Computed values

Compound  Space group  System  Method  Remark  Surface energy [J m⁻²]  expt.
(1 0 0) CoCu2 surface  C2/m  18.4 Å thick layer  MEAM (force field)  -  1.49  -
(11-20) LuAuGe surface  P6_3mc  8.7 Å thick layer  DFT (PBE)  doubtful: it includes the strain energy of another functional's geometry  1.32  -
Mg3Cd  P63/mmc  (0001) surface, 7.7 Å film  RPBE  -  0.62  -
(10-10) cesium cadmium bromide surface  P6_3/mmc  13.2 Å thick layer  r2SCAN meta-GGA  -  0.10  -
(0 1 0) Ga2AlAs2Sb surface  Imm2  6.2 Å thick layer  DFT (PBEsol)  -  0.68  -
(11-20) CoNiCu surface  P3m1  4.9 Å thick layer  MACE-MPA-0 (machine-learned potential)  -  2.12  -
(1 1 0) ordered Mg0.8Zn0.2O surface  I4/m  9.4 Å thick layer  rigid-ion Morse (force field)  -  1.64  -
Ga2AlAsSb2  P3m1  (11-20) surface, 4.3 Å film  DFT (PBE)  -  0.38  -
MoGeSi  I4mm  (110) surface, 6.9 Å film  DFT (PBEsol)  -  2.16  -
(11-20) InAl2Sb3 surface  P3m1  6.7 Å thick layer  CHGNet 0.3.0 (machine-learned potential)  -  0.25  -
(1 0 0) FeSeS surface  Pmn2_1  6.9 Å thick layer  MACE-MPA-0 (machine-learned potential)  -  0.98  -
(11-20) zinc tin nitride surface  R3m  3.4 Å thick layer  PET-OMat-S (machine-learned potential)  -  0.99  -
Cu2GeSe3  Cc  (010) surface, 17.9 Å film  MACE-MPA-0+D3(BJ) (machine-learned potential)  -  0.64  -
(0 1 0) TaWGe2Si2 surface  Amm2  7.0 Å thick layer  DFT (PBE)  doubtful: it includes the strain energy of another functional's geometry  1.91  -
(10-10) wurtzite magnesium telluride surface  -  4.0 Å thick layer  r²SCAN+D4  -  0.35  -
(1 1 0) zinc-blende tantalum carbide surface  -  13.6 Å thick layer  PET-OMAD-S (machine-learned potential)  -  2.50  TaC (phase not stated): mean surface energy 1.29 J/m² (1373 K)